{"compound": "LaGaF6", "space_group": "R-3", "method": "GGA-PBEsol", "remark": "doubtful", "hole effective mass (harmonic mean over directions) [mₑ]": 7.564}
{"compound": "NaGeP", "space_group": "R3m", "method": "SCAN", "hole effective mass (harmonic mean over directions) [mₑ]": 0.449}
{"compound": "Ba2P2O7", "space_group": "C2/m", "method": "HSE", "remark": "doubtful", "hole effective mass (harmonic mean over directions) [mₑ]": 2.835}
{"compound": "MnCN2", "space_group": "P-6m2", "method": "GGA-PBEsol", "remark": "doubtful: the gap is so narrow that the bands may be inverted", "hole effective mass (harmonic mean over directions) [mₑ]": 0.836}
{"compound": "KLaTi2O6", "space_group": "C2/m, #12", "method": "mBEEF", "remark": "doubtful", "hole effective mass (harmonic mean over directions) [mₑ]": 1.544}
{"compound": "RbNaAu4P2", "space_group": "I-4, #82", "method": "r²SCAN", "hole effective mass (harmonic mean over directions) [mₑ]": 0.329}
{"compound": "Mg3Cd3HfO8", "space_group": "C2/m, #12", "method": "r²SCAN", "remark": "doubtful", "hole effective mass (harmonic mean over directions) [mₑ]": 0.757}
{"compound": "Sr2CdO3", "space_group": "I4/mmm", "method": "r²SCAN", "remark": "doubtful", "hole effective mass (harmonic mean over directions) [mₑ]": 1.346}
{"compound": "Ga3Al3P4As2", "space_group": "Pmm2", "method": "GGA-PBEsol", "hole effective mass (harmonic mean over directions) [mₑ]": 0.242, "polycrystalline shear modulus in the Voigt-Reuss-Hill approximation [GPa]": 46.41, "Hill Young's modulus EH [GPa]": 116.8, "Poisson's ratio (Hill)": 0.259, "hardness (Vickers, empirical estimate) [GPa]": 7.009}
{"compound": "InAsS3", "space_group": "Cmc21, #36", "method": "rVV10", "hole effective mass (harmonic mean over directions) [mₑ]": 0.800}
{"compound": "AuGaSe2", "space_group": "C2, #5", "method": "GGA-PBEsol", "remark": "doubtful", "hole effective mass (harmonic mean over directions) [mₑ]": 1.406}
{"compound": "Mg2HfS3O", "space_group": "Cm, #8", "method": "r²SCAN", "hole effective mass (harmonic mean over directions) [mₑ]": 0.664}